1. CaCuGe2 (space group Cmcm): DFT (r2SCAN) mass per unit volume 5.42 g/cm^3